amorphous Ga2O3, Ga atom (neighbours O at 1.90, 1.93, 1.94, 1.98 and 2.01 Å; nearest metal Ga at 2.81 Å; 5.56 Å from the defect) at interstitial H (charge 0; as a hydroxyl; nearest metals Ga at 2.4 Å, Ga at 2.6 Å, Ga at 2.6 Å, Ga at 3.2 Å and Ga at 3.2 Å) by r²SCAN (remark: not checked against measurements; a learned potential made the glass; this method's Ga and In couplings were 30 to 70% too small in two measured radicals; the isotropic part lacks core polarization; this form is never the stable one in HSE06) → Ga-69 isotropic HFCC 93.3 MHz, ⁶⁹Ga principal hyperfine coupling (smallest in magnitude) 91.4 MHz, intermediate-magnitude principal value of the ⁶⁹Ga hyperfine tensor 91.7 MHz, gallium-69 principal hyperfine parameter A of largest magnitude 96.8 MHz
amorphous Ga-Zn oxide (Ga:Zn = 1:1), Ga atom (neighbours O at 1.82, 1.83 and 1.92 Å; nearest metal Ga at 3.11 Å; 1.88 Å from the defect) with the most spin in its sphere at an O vacancy (charge +1; the missing O was bonded to 2 Ga and 1 Zn; nearest metals Ga at 1.9 Å, Ga at 1.9 Å, Ga at 3.5 Å, Ga at 3.6 Å and Zn at 3.6 Å) by HSE06 on r2SCAN geometries (remark: not checked against measurements; a learned potential made the glass; the structure isn't a minimum in HSE06; this method's Ga and In couplings were 30 to 70% too small in two measured radicals; the isotropic part lacks core polarization; this form is never the stable one in HSE06) → Ga-69 isotropic HFCC 1559 MHz, ⁶⁹Ga principal hyperfine coupling (smallest in magnitude) 1495 MHz, intermediate-magnitude principal value of the ⁶⁹Ga hyperfine tensor 1496 MHz, gallium-69 principal hyperfine parameter A of largest magnitude 1688 MHz
amorphous Ga-Zn oxide (Ga:Zn = 5:1), Ga atom (neighbours O at 1.87, 1.91, 2.01 and 2.17 Å; nearest metal Ga at 2.73 Å; 1.85 Å from the defect) with the most spin in its sphere at an O vacancy holding one H (charge 0; as H on metal; the missing O was bonded to 3 Ga and 1 Zn; nearest metals Ga at 1.6 Å, Ga at 1.9 Å, Ga at 2.3 Å, Zn at 2.7 Å and Ga at 3.4 Å) by r²SCAN (remark: not checked against measurements; a learned potential made the glass; this method's Ga and In couplings were 30 to 70% too small in two measured radicals; the isotropic part lacks core polarization; this form is never the stable one in HSE06) → Ga-69 isotropic HFCC 2129 MHz, ⁶⁹Ga principal hyperfine coupling (smallest in magnitude) 2063 MHz, intermediate-magnitude principal value of the ⁶⁹Ga hyperfine tensor 2065 MHz, gallium-69 principal hyperfine parameter A of largest magnitude 2258 MHz
low-density non-crystalline InGaZnO4 (mass density 5.24 g/cm³), Ga atom (neighbours O at 1.81, 1.82 and 1.85 Å; nearest metal Zn at 3.05 Å; 1.92 Å from the defect) at an O vacancy (charge +1; the missing O was bonded to 2 Ga and 2 Zn; nearest metals Ga at 1.7 Å, Ga at 1.9 Å, Zn at 2.5 Å, Zn at 3.3 Å and Zn at 3.7 Å) by HSE06 on r2SCAN geometries (remark: not checked against measurements; a learned potential made the glass; this method's Ga and In couplings were 30 to 70% too small in two measured radicals; the isotropic part lacks core polarization; this form is never the stable one in HSE06) → Ga-69 isotropic HFCC 563 MHz, ⁶⁹Ga principal hyperfine coupling (smallest in magnitude) 521 MHz, intermediate-magnitude principal value of the ⁶⁹Ga hyperfine tensor 525 MHz, gallium-69 principal hyperfine parameter A of largest magnitude 643 MHz
amorphous indium gallium zinc oxide with an atomic ratio of In:Ga:Zn = 2:3:1, metal with the most spin at an O vacancy holding one H (charge 0; with one electron trapped on metals) by LAK on r2SCAN geometries (remark: not checked against measurements; a learned potential made the glass; the isotropic part lacks core polarization; such forms are almost never the stable ones; some sites may ionize in a larger cell) → isotropic ⁶⁹Ga hyperfine coupling (highest of 4 sites where that is Ga) 3603 MHz, scatter (1σ) of the isotropic ⁶⁹Ga hyperfine coupling (over 4 sites where that is Ga) 963 MHz
amorphous indium gallium zinc oxide with an atomic ratio of In:Ga:Zn = 1:2:1, Ga atom (neighbours O at 1.82, 1.82, 1.87 and 1.88 Å; nearest metal Ga at 3.08 Å; 4.44 Å from the defect) at interstitial H (charge 0; as H on metal; nearest metals Zn at 1.9 Å, Ga at 2.7 Å, Ga at 3.0 Å, Ga at 3.2 Å and Zn at 3.4 Å) by HSE06 on r2SCAN geometries (remark: a learned potential made the glass; the structure isn't a minimum in HSE06; this method's Ga and In couplings were 30 to 70% too small in two measured radicals; the isotropic part lacks core polarization; this form is never the stable one in HSE06) → Ga-69 isotropic HFCC 18.5 MHz, ⁶⁹Ga principal hyperfine coupling (smallest in magnitude) 15.9 MHz, intermediate-magnitude principal value of the ⁶⁹Ga hyperfine tensor 16.1 MHz, gallium-69 principal hyperfine parameter A of largest magnitude 23.5 MHz
a-In-Ga-O (cation ratio In:Ga = 1:5), metal with the most spin at interstitial H (charge 0; with a neutral H atom or a hole on O) by r²SCAN (remark: not checked against measurements; a learned potential made the glass; this method's Ga and In couplings were 30 to 70% too small in two measured radicals; the isotropic part lacks core polarization; such forms are almost never the stable ones; most sites aren't minima in HSE06) → isotropic ⁶⁹Ga hyperfine coupling (mean over 5 sites where that is Ga) -90.0 MHz, isotropic ⁶⁹Ga hyperfine coupling (lowest of 5 sites where that is Ga) -132 MHz, isotropic ⁶⁹Ga hyperfine coupling (highest of 5 sites where that is Ga) 17.0 MHz, scatter (1σ) of the isotropic ⁶⁹Ga hyperfine coupling (over 5 sites where that is Ga) 62.0 MHz
a-In-Ga-O (cation ratio In:Ga = 1:2), Ga atom (neighbours O at 1.84, 1.87, 1.88 and 1.89 Å; nearest metal In at 2.95 Å; 4.27 Å from the defect) at an O vacancy (charge +1; the missing O was bonded to 1 In and 2 Ga; nearest metals Ga at 1.5 Å, Ga at 1.9 Å, In at 2.4 Å, Ga at 3.5 Å and Ga at 3.5 Å) by HSE06 on r2SCAN geometries (remark: not checked against measurements; a learned potential made the glass; this method's Ga and In couplings were 30 to 70% too small in two measured radicals; the isotropic part lacks core polarization; this form is never the stable one in HSE06) → Ga-69 isotropic HFCC 119 MHz, ⁶⁹Ga principal hyperfine coupling (smallest in magnitude) 114 MHz, intermediate-magnitude principal value of the ⁶⁹Ga hyperfine tensor 114 MHz, gallium-69 principal hyperfine parameter A of largest magnitude 129 MHz
a-Ga-Zn-O (cation ratio Ga:Zn = 2:1), Ga atom (neighbours O at 1.80, 1.82, 1.88 and 1.89 Å; nearest metal Ga at 2.98 Å; 4.26 Å from the defect) at an O vacancy (charge +1; the missing O was bonded to 3 Ga; nearest metals Ga at 1.6 Å, Ga at 1.9 Å, Ga at 2.2 Å, Zn at 3.4 Å and Ga at 3.5 Å) by r²SCAN (remark: not checked against measurements; a learned potential made the glass; this method's Ga and In couplings were 30 to 70% too small in two measured radicals; the isotropic part lacks core polarization; this form is never the stable one in HSE06) → Ga-69 isotropic HFCC 22.1 MHz, ⁶⁹Ga principal hyperfine coupling (smallest in magnitude) 20.2 MHz, intermediate-magnitude principal value of the ⁶⁹Ga hyperfine tensor 20.7 MHz, gallium-69 principal hyperfine parameter A of largest magnitude 25.3 MHz
amorphous indium gallium zinc oxide with an atomic ratio of In:Ga:Zn = 1:4:1, Ga atom (neighbours O at 1.81, 1.81 and 1.87 Å; nearest metal Ga at 3.14 Å; 1.75 Å from the defect) with the most spin in its sphere at an O vacancy (charge +1; the missing O was bonded to 3 Ga; nearest metals Ga at 1.7 Å, Ga at 2.1 Å, Ga at 2.4 Å, Ga at 3.4 Å and In at 3.6 Å) by r²SCAN (remark: not checked against measurements; a learned potential made the glass; this method's Ga and In couplings were 30 to 70% too small in two measured radicals; the isotropic part lacks core polarization; this form is never the stable one in HSE06) → Ga-69 isotropic HFCC 1032 MHz, ⁶⁹Ga principal hyperfine coupling (smallest in magnitude) 979 MHz, intermediate-magnitude principal value of the ⁶⁹Ga hyperfine tensor 980 MHz, gallium-69 principal hyperfine parameter A of largest magnitude 1136 MHz
amorphous indium gallium zinc oxide with an atomic ratio of In:Ga:Zn = 1:3:6, Ga atom (neighbours O at 1.85, 1.85 and 1.88 Å; nearest metal Zn at 2.79 Å; 1.74 Å from the defect) with the most spin in its sphere at an O vacancy (charge +1; the missing O was bonded to 1 Ga and 2 Zn; nearest metals Zn at 1.7 Å, Ga at 1.7 Å, Zn at 2.3 Å, Zn at 2.6 Å and Ga at 3.3 Å) by HSE06 on r2SCAN geometries (remark: not checked against measurements; a learned potential made the glass; this method's Ga and In couplings were 30 to 70% too small in two measured radicals; the isotropic part lacks core polarization; this form is never the stable one in HSE06) → Ga-69 isotropic HFCC 1542 MHz, ⁶⁹Ga principal hyperfine coupling (smallest in magnitude) 1471 MHz, intermediate-magnitude principal value of the ⁶⁹Ga hyperfine tensor 1473 MHz, gallium-69 principal hyperfine parameter A of largest magnitude 1680 MHz
amorphous indium gallium zinc oxide with an atomic ratio of In:Ga:Zn = 2:1:1, Ga atom (neighbours O at 1.84, 1.86, 1.87 and 1.89 Å; nearest metal In at 3.06 Å; 2.47 Å from the defect) at interstitial H (charge 0; as H on metal; nearest metals In at 1.9 Å, Ga at 2.5 Å, In at 3.0 Å, Zn at 3.2 Å and In at 3.3 Å) by LAK on r2SCAN geometries (remark: a learned potential made the glass; the structure isn't a minimum in HSE06; the isotropic part lacks core polarization; this form is never the stable one in HSE06) → Ga-69 isotropic HFCC -29.4 MHz, ⁶⁹Ga principal hyperfine coupling (smallest in magnitude) -28.6 MHz, intermediate-magnitude principal value of the ⁶⁹Ga hyperfine tensor -29.2 MHz, gallium-69 principal hyperfine parameter A of largest magnitude -30.3 MHz
amorphous indium gallium zinc oxide with an atomic ratio of In:Ga:Zn = 3:2:1, Ga atom (neighbours O at 1.82, 1.82 and 1.87 Å; nearest metal In at 3.20 Å; 1.78 Å from the defect) with the most spin in its sphere at an O vacancy (charge +1; the missing O was bonded to 1 In and 2 Ga; nearest metals Ga at 1.8 Å, Ga at 2.1 Å, In at 2.6 Å, Ga at 3.3 Å and Zn at 3.6 Å) by LAK on r2SCAN geometries (remark: not checked against measurements; a learned potential made the glass; it may ionize in a larger cell; the isotropic part lacks core polarization; this form is never the stable one in HSE06) → Ga-69 isotropic HFCC 1699 MHz, ⁶⁹Ga principal hyperfine coupling (smallest in magnitude) 1635 MHz, intermediate-magnitude principal value of the ⁶⁹Ga hyperfine tensor 1636 MHz, gallium-69 principal hyperfine parameter A of largest magnitude 1826 MHz
amorphous In-Ga-Zn oxide (In:Ga:Zn = 1:3:2), Ga atom (neighbours O at 1.80, 1.87 and 1.92 Å; nearest metal Ga at 2.95 Å; 1.87 Å from the defect) with the most spin in its sphere at an O vacancy (charge +1; the missing O was bonded to 1 In, 1 Ga and 1 Zn; nearest metals Zn at 1.7 Å, Ga at 1.9 Å, In at 2.6 Å, Ga at 3.0 Å and Ga at 3.0 Å) by LAK on r2SCAN geometries (remark: not checked against measurements; a learned potential made the glass; the isotropic part lacks core polarization; this form is never the stable one in HSE06) → Ga-69 isotropic HFCC 1737 MHz, ⁶⁹Ga principal hyperfine coupling (smallest in magnitude) 1666 MHz, intermediate-magnitude principal value of the ⁶⁹Ga hyperfine tensor 1669 MHz, gallium-69 principal hyperfine parameter A of largest magnitude 1875 MHz